Formula; Symmetry; System; Functional; Remark; γ_surf [J m-2]; experiment
TaNiSi2; Pmn21; (100) facet, 4.1 Å film; DFT-PBE; -; 1.24; -
Ti2GeSi3; P2/c; (001) surface, 6.4 Å film; DFT-PBEsol; -; 2.01; -
α-quartz SiO2; P3221; (0001) facet, 10.9 Å film; DFT-PBEsol; -; 2.38; SiO2 (quartz, P3121): mean surface energy = 0.78 J/m² (powder)
rocksalt CdS; Fm-3m; (001) facet, 13.5 Å film; PET-OMat-S (machine-learned potential); -; 0.28; -
ZrTi2N3; Immm; (010) surface, 8.7 Å film; DFT-PBE; doubtful: it includes the strain energy of another functional's geometry; 1.22; -
Mg2OsH6; Fm-3m; (111) surface, 3.8 Å film; SevenNet-0+D3(BJ) (machine-learned potential); -; 0.69; -
MgCdTe2; R3m; (11-20) surface, 4.6 Å film; PBE+D4; doubtful: it includes the strain energy of another functional's geometry; 0.37; -
rocksalt InN; -; (001) facet, 11.6 Å film; PET-OMat-S (machine-learned potential); -; 0.67; -
InSb; Pmmn; (010) surface, 6.1 Å film; DFT-PBE; -; 0.25; -
hcp Zn; P63/mmc; (0001) surface, 7.0 Å film; MACE-MPA-0 (machine-learned potential); -; 0.34; surface energy = 0.575 J/m² (hcp, single crystal, (0001) face, cleavage)
Si2CGe; R3m; (11-20) facet, 6.8 Å film; DFT-PBE; -; 0.55; -
YScAl2N4; R-3m; (11-20) facet, 4.7 Å film; MACE-MPA-0+D3(BJ) (machine-learned potential); -; 2.77; -
ScAlO3; R3c; (11-20) facet, 7.6 Å film; DFT-PBE; doubtful: it includes the strain energy of another functional's geometry; 1.36; -
Ti2AlAs; Imm2; (100) facet, 5.1 Å film; MACE-MPA-0 (machine-learned potential); -; 1.33; -
LiCuClBr; P3m1; (11-20) facet, 5.8 Å film; DFT-PBE; doubtful: it includes the strain energy of another functional's geometry; 0.02; -
hcp Cu; P63/mmc; (0001) surface, 8.4 Å film; DFT-PBE; -; 1.28; Cu (Fm-3m): mean surface energy = 1.78 J/m²